DFT results

RPBE run on AlN (space group F-43m), (110) surface, 6.2 Å film finished: surface energy γ = 2.25 J/m2
PBEsol run on ordered Mg₀.₄Cd₀.₆Te (112̄0) surface (space group R3m), 6.9 Å film finished: surface energy γ = 0.33 J/m2
PBEsol run on cadmium antimonide (010) surface (space group Pbca), 12.4 Å film finished: surface energy γ = 0.39 J/m2
MACE-MPA-0+D3(BJ) (machine-learned potential) run on ZnHg₂S₂Se (112̄0) surface (space group P3m1), 6.2 Å film finished: surface energy γ = 0.36 J/m2
RPBE run on rutile titanium dioxide (100) surface (space group P4₂/mnm), 9.2 Å film (remark: doubtful: it includes the strain energy of another functional's geometry) finished: surface energy γ = 0.32 J/m2; vs experiment: TiO2 (rutile, P42/mnm): mean surface energy 2.2 J/m² (surface enthalpy)
LDA run on rock-salt barium oxide (001) surface, 5.5 Å film (remark: doubtful: it includes the strain energy of another functional's geometry) finished: surface energy γ = 0.39 J/m2
PBEsol run on LaMnSi2 (space group Cmcm), (001) surface, 8.0 Å film finished: surface energy γ = 1.56 J/m2
RPBE run on Al₃As₂Bi (100) surface (space group I4̄m2), 4.2 Å film (remark: doubtful: it includes the strain energy of another functional's geometry) finished: surface energy γ = 0.38 J/m2
PBEsol run on TaScC₂ (112̄0) surface (space group R3̄m), 6.3 Å film finished: surface energy γ = 3.28 J/m2
PBE run on ordered BiSbSe₁.₅Te₁.₅ (010) surface (space group Cm), 4.2 Å film finished: surface energy γ = 0.16 J/m2
PBE+D3 run on InCuAg₂ (100) surface (space group I4̄m2), 8.1 Å film (remark: doubtful: it includes the strain energy of another functional's geometry) finished: surface energy γ = 1.39 J/m2
r2SCAN run on β-silicon nitride (0001) surface, 5.9 Å film (remark: doubtful: it includes the strain energy of another functional's geometry) finished: surface energy γ = 2.89 J/m2; vs experiment: Si3N4 (phase not stated): mean surface energy 1.8 J/m² (powder, clean, not oxidised)
LDA run on cuprite-type silver oxide (111) surface, 8.0 Å film finished: surface energy γ = 0.74 J/m2
PBE run on Pt2Pd3 (space group Immm), (001) surface, 7.0 Å film finished: surface energy γ = 1.57 J/m2
PBEsol run on Al₆Cu₂NiCo (112̄0) surface (space group P3m1), 8.1 Å film finished: surface energy γ = 1.71 J/m2
PET-MAD-S 1.6 (machine-learned potential) run on zinc-blende gallium arsenide (110) surface (space group F4̄3m), 8.2 Å film finished: surface energy γ = 0.67 J/m2; vs experiment: surface energy 0.86 J/m² (zinc-blende, (110) face)
PBE run on magnesium acetylide (001) surface (space group I4/mmm), 5.6 Å film finished: surface energy γ = 1.01 J/m2
PW91 run on Ta2NbGe6 (space group C222), (001) surface, 6.7 Å film (remark: doubtful: it includes the strain energy of another functional's geometry) finished: surface energy γ = 1.73 J/m2
MACE-MPA-0 (machine-learned potential) run on Ca₄PSbO (100) surface (space group I4mm), 11.3 Å film finished: surface energy γ = 0.74 J/m2
PET-OMat-S (machine-learned potential) run on ordered In₀.₈Ga₀.₂P (100) surface (space group Imm2), 4.1 Å film finished: surface energy γ = 0.48 J/m2
PW91 run on ordered In₀.₅Ga₀.₅As₀.₅P₀.₅ (010) surface (space group Pmc2₁), 14.3 Å film (remark: doubtful: it includes the strain energy of another functional's geometry) finished: surface energy γ = 0.48 J/m2
PET-OMat-S (machine-learned potential) run on B20 CoSi (space group P213), (001) surface, 8.9 Å film finished: surface energy γ = 1.90 J/m2
PET-OMat-S (machine-learned potential) run on Th2Cu (space group I4/mcm), (101) surface, 4.4 Å film finished: surface energy γ = 1.12 J/m2
MACE-MPA-0 (machine-learned potential) run on vacancy-ordered double perovskite cesium hexachlorostannate (111) surface, 6.2 Å film finished: surface energy γ = 0.08 J/m2